| formula | symmetry | method | result |
|---|---|---|---|
| Pd2AgHg | P4/mmm, No. 123 | r2SCAN | magnetization M 0.00 μB per atom |
| Co2VGa | Fm-3m, No. 225 | r2SCAN | average energy of a set of vacancies 1.71 eV |
| BaSr4Ni | C2/c, No. 15 | r2SCAN | largest site-resolved magnetic moment 0.17 μB; saturation magnetization 0.01 T; magnitude of the spin polarisation of the Fermi-level density of states 17 % |
| GdIn6GaSe20 | P2 | HSE06 | computed band gap 1.87 eV |
| IrBe2Al | Fm-3m | r2SCAN | ΔEf -0.43 eV per atom |
| CaLu2ZrSeS5 | P1, No. 1 | r2SCAN+rVV10 | mean atomic volume 23.9 Å^3/atom |
| Cu2Si2O5 | Ccc2, No. 37 | r2SCAN+U+rVV10 | ρ 3.30 g/cm3 |
| Pb4BiMg2Nb3O20 | Amm2, No. 38 | r2SCAN | mean atomic volume 12.8 Å^3/atom |